Simulation summary

According to DFT (PBEsol), monoclinic Ba1 Cd1 Cl2 O2 Pb1 (space group Cm) has a hole mass (harmonic mean over directions) of 1.914 m_e, a shear modulus (Hill average) of 16.15 GPa, a Young's modulus (Hill average) of 42.44 GPa, a Poisson's ratio (Hill average) of 0.314 and a longitudinal speed of sound in a polycrystal of 3.169 km/s. According to DFT (PBEsol), orthorhombic N2 Nb1 Ti1 (space group Pmc21) (on the lattice of NbMoN2) has a resistivity at 300 K of 36 μΩ cm. At the r²SCAN+SOC level, orthorhombic Au8 Ta1 W1 (space group Cmmm) shows a density of states within about 0.2 eV of the Fermi level of 0.422 states/eV per atom. According to r²SCAN+SOC, rhombohedral C1 Cr1 N1 Ti1 (space group R3m) (at 7.5 GPa) has a density of states within about 0.2 eV of the Fermi level of 0.373 states/eV per atom, a largest spin moment on one atom of 2.526 μB and a largest orbital moment on one atom, in size of 0.021 μB. At the DFT (PBEsol) level, orthorhombic Al3 Co6 Cr1 V2 (space group Immm) shows a volume of 11 Å³ per atom. At the SCAN level, GaPS2TeSe (space group P1) (on the lattice of AlPS2TeSe) shows a calculated band gap of 1.6 eV. At the DFT (PBEsol) level, triclinic Ba2 Se5 Sr2 Te3 Ti2 (space group P1) shows an energy of formation of -1.5 eV per atom. At the DFT (PBEsol) level, orthorhombic Al1 In1 Mg1 S4 (space group P222) shows a volume of 23 Å³ per atom. At the optB88-vdW level, rhombohedral Br6 Li2 P1 Rb1 (space group R-3) (remark: doubtful) shows a mean electron mass of 1.79 electron masses. At the optB88-vdW level, rhombohedral Al1 In2 N5 Sc2 (space group R3m) shows a volume of 11 Å³ per atom. At the hybrid DFT (HSE06) level, cubic Co2 Mn1 Sn1 (space group Fm-3m) (+3% uniaxial strain along [110], other dimensions held) shows a calculated band gap of 0.0 eV. At the DFT (PBEsol) level, rhombohedral Mo2 V2 W1 (space group R-3m) shows a lowest optical phonon at the zone centre (negative if imaginary) of 180.1 cm⁻¹, a resistivity from phonons at 300 K (in the basal plane) of 6.099 μΩ cm, a resistivity from phonons at 300 K (along c) of 6.809 μΩ cm, an electron-phonon coupling constant λ of 0.247 and an electrons' mean free path at 300 K of 13.55 nm. At the vdW-DF2 level, monoclinic Ca2 I6 Pb1 (space group C2/m) shows a mean electron mass of 0.76 electron masses. At the DFT (r2SCAN) level, rhombohedral As1 Ga3 In1 P3 (space group R3m) shows a density of 4.602 g/cm³, a mean distance to the nearest neighbour of 2.406 Å, a lattice constant a of 3.962 Å, a lattice constant c of 39.16 Å and a mean distance from the As site to its 4 nearest neighbours of 2.512 Å. At the DFT (PBEsol) level, B2 TiAl (space group Pm-3m) (remark: without LO-TO splitting) shows a top optical phonon of 324 cm⁻¹. According to DFT (r2SCAN), trigonal Cd1 S4 Se2 Zn5 (space group P3m1) (+2.25% shear strain between [0001] and [11-20]) (remark: without LO-TO splitting) has a top optical phonon of 340 cm⁻¹. According to DFT (r2SCAN), orthorhombic Ga1 K1 S3 (space group Cmc21) has a mean electron mass of 0.42 electron masses. At the hybrid DFT (HSE06) level, tetragonal Nb2 Pt1 (space group I4/mcm) (at 6 GPa) shows a density of states within about 0.2 eV of the Fermi level of 0.662 states/eV per atom. At the DFT (LDA) level, Hg3SSe2 (space group I-4m2) (on the lattice of Cd3SSe2) (remark: without LO-TO splitting) shows a top optical phonon of 248 cm⁻¹. According to DFT (PBEsol), orthorhombic ordered Hf0.75Ti0.25Ir (space group Imm2) (-1.5% biaxial strain in the (100) plane, other dimensions held) (remark: without LO-TO splitting) has a top optical phonon of 247 cm⁻¹. According to hybrid DFT (HSE06), hexagonal Ba1 Pb1 Se2 (space group P63/mmc) (remark: without LO-TO splitting) has a top optical phonon of 170 cm⁻¹. According to PET-OMat-S (machine-learned potential), HgZn4Te5 (space group R3m) (at 2 GPa) has a volume of 30 Å³ per atom. At the r²SCAN+SOC level, Zn2SnSiAs3P (space group P1) shows a calculated smallest direct gap of 1.164 eV. According to AM05, monoclinic ordered Mg0.5Hg0.5O (space group C2/c) has a bulk modulus of 92 GPa. At the optPBE-vdW level, hexagonal K1 Li1 Se1 (space group P-6m2) shows an energy of formation of -1.2 eV per atom. According to optB88-vdW, Ca4S3Se (space group P4/mmm) (at 0.5 GPa) has a volume of 24 Å³ per atom. At the hybrid DFT (HSE06) level, triclinic ordered MgAs0.5P3.5 (space group P1) (+2% biaxial strain in the (001) plane) shows a calculated smallest direct gap of 1.286 eV, an energy relative to the unstrained cell of 5.682 meV/atom and a mean in-plane stress, positive in tension of 2.205 GPa. According to r²SCAN+D3(BJ), trigonal Bi2 In2 Se5 (space group P-3m1) (-3% biaxial strain in the (0001) plane) has a strain normal to the (0001) plane of 3.797 %. At the DFT (LDA) level, rhombohedral Cl1 H1 S1 Zr1 (space group R3m) (-1.2% uniaxial strain along [1-100]) shows an energy relative to the unstrained cell of 1.339 meV/atom and a uniaxial stress, positive in tension of -2.280 GPa. At the DFT (r2SCAN) level, monoclinic Au9 Ni1 Pt2 (space group C2/m) (+1.5% biaxial strain in the (001) plane) shows a lattice constant a of 5.032 Å, a lattice constant b of 8.712 Å, a lattice constant c of 9.317 Å, a density of 18.36 g/cm³, a mean distance to the nearest neighbour of 2.793 Å and a shortest distance from Ni to its first shell of neighbours of 2.748 Å. According to mBJ, tetragonal As1 Cu1 Na2 S4 (space group I-42m) has a mean electron mass of 0.72 electron masses. According to DFT (PBEsol), tetragonal Ru1 Ta2 (space group I4/mmm) has an energy of formation of -0.3 eV per atom.